Computed values

| Formula | Case | Functional | Distance from the Al antisite atom to the nearest Cu atom [Å] | Nearest-neighbour Al-Al distance of the antisite atom [Å] | Bader atomic charge, Al antisite atom [e] | Volume of the Voronoi cell centred on the Al antisite atom [Å3] |
|---|---|---|---|---|---|---|
| aluminum substituting for copper at the Σ5 (310)[001] symmetric tilt grain boundary in θ-CuAl2 | most stable site, one antisite atom per 0.91 nm² | r2SCAN meta-GGA | 2.32 | 2.55 | 0.65 | 14.0 |